Computed values

Nb₂B₃ (010) [Cmcm]/Ca₂Ge (100) [Pnma] interface | r2SCAN+rVV10 | closest atomic contact across the interface: 2.59 Å | interface dipole potential step ΔV: 2.57 eV
NaErS₂ (101̄4) [R3̄m]/SiO₂ (001) [P4₁2₁2] interface | r2SCAN+rVV10 | closest atomic contact across the interface: 2.08 Å
RuAl (110) [Pm3̄m]/La₂O₃ (110) [Ia3̄] interface | r2SCAN+rVV10 (remark: this method failed a lab check: work of separation) | work of separation: 1.41 J/m^2
ErSi/Si (110) Schottky junction, with Sb segregation | r2SCAN with HSE06 band edges (remark: this method failed its lab check; 4f levels left out) | electron injection barrier: 0.46 eV | hole injection barrier: 0.66 eV
InP–InAsP (P fraction 0.5625) heterointerface (substrate: In₀.₅₆₂₅Ga₀.₄₃₇₅As(001)) | HSE06 with spin–orbit coupling | conduction band discontinuity ΔEc (positive if higher in the second layer): -0.196 eV | valence band discontinuity ΔEv (positive if higher in the first layer): -0.275 eV | computed band gap of the first layer: 1.365 eV | computed band gap of the second layer: 0.894 eV
CoSi/BeTe (001) Schottky junction | r2SCAN | interfacial energy: 2.04 J/m^2
amorphous Al0.6Ta0.4O1.9 on 4H-SiC | dielectric-dependent PBE0 (remark: a learned potential made the glass) | computed band-gap energy of the gate insulator: 6.488 eV
YAl₀.₂₅Lu₀.₇₅O₃–LaGa₀.₅Sc₀.₅O₃ heterointerface (substrate: SrTiO₃(001)) | a dielectric-dependent hybrid with spin–orbit coupling | valence band discontinuity ΔEv (positive if higher in the first layer): 0.439 eV | computed band gap of the first layer: 6.316 eV | computed band gap of the second layer: 6.711 eV
amorphous P0.6Ho0.4O2.1 on GaN | r2SCAN with hybrid band edges (remark: a learned potential made the glass; this method failed a lab check: barrier for electrons; 4f levels left out) | CBO (insulator minus the semiconductor): 3.746 eV
interface between Na (110) and Ti-terminated Ti₂SnC (0001) | r2SCAN+rVV10 | work of separation: 1.38 J/m^2 | work of adhesion (lesser of the work of separation and twice the metal surface energy): 0.53 J/m^2 | contact angle (CA): 0 degrees | interfacial distance: 2.90 Å
TiN (100) [Fm3̄m]/AlP (110) [F4̄3m] | r2SCAN+rVV10 with HSE06 band edges (remark: this method failed a lab check: a barrier's change between two metals on one substrate) | electron injection barrier: 0.71 eV | hole injection barrier: 1.55 eV
β-(In₀.₁₂₅Ga₀.₈₇₅)₂O₃–β-AlGaO₃ heterointerface (substrate: β-Ga₂O₃(010)) | a dielectric-dependent hybrid with spin–orbit coupling (remark: this method failed a lab check: barrier for holes) | valence band discontinuity ΔEv (positive if higher in the first layer): -0.017 eV
amorphous Al₀.₅Hf₀.₅O₁.₀₇N₀.₄₆/4H-SiC insulator-semiconductor interface | dielectric-dependent PBE0 (remark: a learned potential made the glass) | computed band-gap energy of the gate insulator: 4.774 eV
interface between Re (0001) and SnO₂ (100) | r2SCAN+rVV10 (remark: the interface didn't stay intact; this method failed a lab check: a work of adhesion's change between two substrates) | work of separation: 3.20 J/m^2 | work of adhesion (lesser of the work of separation and twice the metal surface energy): 3.20 J/m^2 | contact angle (CA): 90 degrees
Pna21 MgGeN2(100) on Fm-3m NaH(100) | r2SCAN+rVV10 with HSE06 band edges | valence band discontinuity ΔEv (positive if higher in the film): 0.76 eV | conduction band discontinuity ΔEc (positive if higher in the film): 0.03 eV
GaAs/Al0.6875Ga0.3125As0.875P0.125 on GaAs(001) | HSE06 with spin–orbit coupling | conduction band discontinuity ΔEc (positive if higher in the second layer): 0.197 eV | valence band discontinuity ΔEv (positive if higher in the first layer): 0.448 eV | computed band gap of the first layer: 1.304 eV | computed band gap of the second layer: 1.949 eV
SrSi/Ge (110) Schottky junction | r2SCAN | interfacial energy: 0.08 J/m^2
CuAlTe₂ (001) [I4̄2d]/CuI (100) [F4̄3m] heterointerface, coincidence cell 2 | r2SCAN+rVV10 with dielectric-dependent hybrid r2SCAN band edges (remark: not checked against measurements) | valence band discontinuity ΔEv (positive if higher in the film): 0.16 eV | conduction band discontinuity ΔEc (positive if higher in the film): -0.54 eV
GaAs–In₀.₀₆₂₅Al₀.₄₃₇₅Ga₀.₅As heterointerface (substrate: GaAs(110)) | HSE06 with spin–orbit coupling | conduction band discontinuity ΔEc (positive if higher in the second layer): 0.341 eV | valence band discontinuity ΔEv (positive if higher in the first layer): 0.205 eV | computed band gap of the first layer: 1.304 eV | computed band gap of the second layer: 1.850 eV
BeF₂ (101̄1) [P3₁21]/CdTe (110) [F4̄3m] heterointerface | r2SCAN+rVV10 with HSE06 band edges | valence band discontinuity ΔEv (positive if higher in the film): -5.83 eV | conduction band discontinuity ΔEc (positive if higher in the film): 3.94 eV
interface between Ni (001) and O-terminated PtCoO₂ (011̄1) | r2SCAN+rVV10 | work of separation: 2.89 J/m^2 | work of adhesion (lesser of the work of separation and twice the metal surface energy): 2.89 J/m^2 | contact angle (CA): 90 degrees | interfacial distance: 1.33 Å
W/GaP (110) Schottky junction | r2SCAN with HSE06 band edges (remark: this method failed a lab check: a barrier's change between two contacts on one III–V crystal; this method failed a lab check: a barrier's change between two nitrides or other such compounds on Si or Ge) | electron injection barrier: 1.10 eV | hole injection barrier: 1.14 eV
amorphous HfO₂ with a Ni₃Fe overlayer | r2SCAN with HSE06 band edges (remark: a learned potential made the glass; doubtful) | hole injection barrier: 3.587 eV
C2/c CaAl4O7(100) on P42/mnm TiO2(101) | r2SCAN+rVV10 with HSE06 band edges | valence band discontinuity ΔEv (positive if higher in the film): -0.51 eV | conduction band discontinuity ΔEc (positive if higher in the film): 1.99 eV